crystal  symmetry  system  theory  remark  result  expt.
ordered Hf0.6Ti0.4Se1.8Te0.2  P3m1, trigonal  neutral V_{Ti} center (next to 6 Se), 45-atom host supercell, chemical potentials taken from the elemental phases  rVV10  -  formation enthalpy 4.44 eV  -
CaZrP2O8  C2/m  -  PBEsol  -  isotropic shear modulus μ (Hill approximation) 44.84 GPa; E_Hill 110.1 GPa; Voigt-Reuss-Hill Poisson ratio ν_VRH 0.227; polycrystalline P-wave velocity 6.135 km s⁻¹; transverse acoustic velocity v_T in polycrystalline form 3.644 km s⁻¹; θ_D from elastic constants 508.8 K  -
hafnium zirconium iridium nitride (Hf2ZrIrN)  Cmcm, orthorhombic  -  r2SCAN  -  near-Fermi-level density of states (DOS, window half-width ≈ 0.2 eV) 0.432 states/eV per atom  -
AgBiSF2  Cmcm, orthorhombic  (110) surface plane, film 11.0 angstroms in thickness  SG4  -  IP 5.87 eV  -
NbWMo4  Cmm2  -  MACE-MPA-0 (machine-learned potential)  -  heat of formation -0.04 eV per atom  -
Hf3S2SeTe3  P31m  sheet, 3 layers  optB88-vdW  doubtful  IP 4.86 eV  -
potassium zinc phosphide (K4ZnP2)  R-3m, rhombohedral  -  MACE-MPA-0 (machine-learned potential)  -  heat of formation -0.41 eV per atom  -
Ta2Fe3Ni  R-3m  Sn substituting for Ta, 1 in 8  PBEsol  -  energy of substitution 0.70 eV  -
BaAgBi  P-6m2  (11-20) surface, 12.2 Å film  LDA  -  electron work function 3.54 eV  -
barium lanthanum tin oxide (Ba3LaSn2O9)  P-3m1, trigonal  -  HISS  -  near-Fermi-level density of states (DOS, window half-width ≈ 0.4 eV) 0.574 states/eV per atom  -
Cu2HgSiS4  Pmn21, orthorhombic  -  HISS  -  calculated max. energy gap near E_F 2.284 eV; calculated HOMO-LUMO energy gap ΔE_HL 2.284 eV  -
Ag-In compound Ag3In  P63/mmc, hexagonal  (10-10) surface plane, film 10.2 angstroms in thickness  PBEsol  -  electron work function 4.37 eV  -
Pt5Pd7  Cm  Ni substituting for Pd (site 4 of 7), 1 in 21  PBEsol  doubtful: two programs disagree under PBEsol  total spin moment per cell 3.498 Bohr magnetons; maximum local spin moment 0.838 Bohr magnetons  -
hexagonal Gd2O3  P-3m1, trigonal  S_{O} center (4-fold site), 1-in-18 replacement  r2SCAN  -  calculated max. energy gap near E_F 3.530 eV; calculated HOMO-LUMO energy gap ΔE_HL 3.530 eV  undoped Gd2O3 (bixbyite, Ia-3): band gap = 5.3 eV
LaPdAs  P63/mmc  (11-20) surface, 6.5 Å film  HSE06  doubtful: this k-mesh is coarse for a metal  EA 3.45 eV  -
ordered In0.5Al0.5Bi  I-42d, tetragonal  (110) surface plane, film 4.6 angstroms in thickness  r2SCAN  -  surface energy σ 0.34 J/m^2  -
6H-SiC  P63mc  Fe substituting for Si (site 3 of 3), 1 in 24  HSE06  -  calculated max. energy gap near E_F 2.393 eV; calculated HOMO-LUMO energy gap ΔE_HL 2.393 eV  undoped SiC (6H, P63mc): band gap = 3.0 eV (indirect)
Na2PdS2  Cmc21  Pb substituting for Na (7-fold site), 1 in 12  r2SCAN  -  energy of substitution 2.10 eV  -
Y-Au-Al compound Y3Au2Al3  P-62m, hexagonal  Pt_{Au} center, 25% Pt doping  r2SCAN  -  near-Fermi-level density of states (DOS, window half-width ≈ 0.4 eV) 0.614 states/eV per atom  -
strontium magnesium sulfide (Sr2MgS3)  P-3m1, trigonal  -  r2SCAN  -  calculated smallest valence-to-conduction band gap at the same k-point 3.652 eV  -
Cr2B  I4/mcm  Mo substituting for Cr, 1 in 16  r2SCAN  -  length of lattice vector a 5.141 angstrom; unit-cell edge length c 4.285 angstrom; mean dopant-site bond length (CN = 15) 2.564 angstrom; relative change in volume per atom 2.211 %  -
Ta-Pt compound Ta3Pt  Pm-3n, cubic  -  LDA  -  calculated band gap 0.00 eV  band gap = 0 eV (A15, a metal, no gap)
Cu3Au-type Ni3In  -  -  LDA  -  near-Fermi-level density of states (DOS, window half-width ≈ 0.4 eV) 1.281 states/eV per atom; spin polarization near the Fermi level -13.04 %; maximum local spin moment 0.135 Bohr magnetons  -
Mg2CuGaSe4  I-42m  As substituting for Se, 1 in 20  PBEsol  doubtful: the moment doesn't fit the electron count, so bands are partly filled on this k-mesh  total spin moment per cell 0.791 Bohr magnetons; maximum local spin moment 0.155 Bohr magnetons  -
magnesium hafnium tin oxide (Mg4HfSnO8)  F-43m, cubic  Bi_{Sn} center, 1-in-4 replacement  PBEsol  -  total spin moment per cell 0.996 Bohr magnetons; maximum local spin moment 0.174 Bohr magnetons  -
Pt-Ni-Al compound PtNiAl2  -  (110) surface slab, ~8 Å thick, outermost Al replaced by Fe  PBEsol  -  mean nearest-neighbor separation 2.497 angstrom; thickness between the outermost atoms 6.342 angstrom; substituent–host NN distance in the slab 2.570 angstrom  -
Ba2CaAlGaP4  Cm  -  r2SCAN  -  energy of mixing ΔE_mix (reference states: Ba2CaAl2P4 and Ba2CaGa2P4, both in space group C2/m) 1.033 meV atom⁻¹  -
ordered W0.75Mo0.25S1.25Te0.75  Pm, monoclinic  neutral V_{S} center (site 2 of 5), 24-atom host supercell, chemical potentials taken from the elemental phases  rVV10  -  formation enthalpy 3.51 eV  -
calcium aluminum selenide (CaAl2Se4)  I422, tetragonal  (100) surface plane, film 14.9 angstroms in thickness  r2SCAN  -  EA 3.08 eV  -
Pd-Al compound Pd5Al2  P-1, triclinic  neutral Pd_{Al} center, 28-atom host supercell  PBEsol  -  near-Fermi-level density of states (DOS, window half-width ≈ 0.4 eV) 0.477 states/eV per atom  -
Sr-Mg-Ga compound Sr3Mg3Ga8  C2/m, monoclinic  Zn_{Ga} center (5-fold site), 1-in-16 replacement  r2SCAN  -  near-Fermi-level density of states (DOS, window half-width ≈ 0.4 eV) 0.284 states/eV per atom  -
vanadium carbide (V3C)  Cmcm, orthorhombic  -  r2SCAN  -  near-Fermi-level density of states (DOS, window half-width ≈ 0.4 eV) 0.523 states/eV per atom  -